DFT results

[vdW-DF2] AlAg2BO4 in I-4, tetragonal: atomic volume = 11.9 Å3/atom
[r²SCAN] Ga6N3P2As in Pmm2: atomic volume = 15.7 Å3/atom
[r2SCAN+D3(BJ)] COTe in R3m, rhombohedral, +1% strain applied along the [11-20] axis (remark: doubtful): electron band mass = 1.09 m_e
[PBEsol] Hf2ZrScNb4 in Cmm2, Cmm2 order with 0% unlike pairs: atomic volume = 19.6 Å3/atom
[PBEsol] WV3CN2 in Imm2, orthorhombic, (010) plane strained biaxially by +1.2%: atomic volume = 10.0 Å3/atom
[LAK] AlPt2Mg in P4/mmm, tetragonal: atomic volume = 15.2 Å3/atom
[rev-vdW-DF2] MoRe2Te6 in C2/m, monoclinic: density of states N(E) averaged over approximately EF ± 0.2 eV = 0.569 states/eV per atom
[PBEsol] dititanium carbide in P-3m1, trigonal: atomic volume = 12.9 Å3/atom
[PBEsol] Ga5NiTaTi in P4/mmm, tetragonal, cell parameters taken from TiTaNiAl5: density of states N(E) averaged over approximately EF ± 0.2 eV = 0.754 states/eV per atom, spin polarization ratio near the Fermi energy = -2.40 %, G_Hill = 63.78 GPa, E_Hill = 164.1 GPa, C11 = 196.4 GPa, C12 = 110.4 GPa
[PBEsol] NiIrHf in Cmcm, orthorhombic: Debye characteristic temperature from elastic data = 293.4 K
[PET-MAD-S 1.6 (machine-learned potential)] PbRhS in P21/c, monoclinic: atomic volume = 20.0 Å3/atom
[r2SCAN+D3(BJ)] Pt5Se9Te in Cm, monoclinic, -3.6% strain applied along the [001] axis: lattice parameter along the a axis = 12.56 Å, cell parameter along the b axis = 3.810 Å, lattice parameter c = 13.53 Å, ρ = 9.478 g/cc, avg. NN distance rNN = 2.514 Å, minimum first-shell coordination distance d_min of Pt = 2.498 Å
[GW (G0W0@HSE06)] ZnPb3SSe3 in Amm2, orthorhombic, 2 GPa: calculated smallest direct gap = 0.748 eV
[PET-MAD-S 1.6+D3(BJ) (machine-learned potential)] C6Br4S4 in P21/c (remark: without LO-TO splitting): highest Γ-point phonon frequency = 1502 cm-1
[CHGNet 0.3.0 (machine-learned potential)] HfTaO4 in P4/nmm, at 15 GPa: atomic volume = 10.1 Å3/atom
[HSE06] LiAg2TaSe4 in I-4, -1.5% uniaxial strain along [100]: calculated smallest direct gap = 2.513 eV, E_strain = 0.493 meV atom⁻¹, uniaxial tensile stress (negative in compression) = -0.372 GPa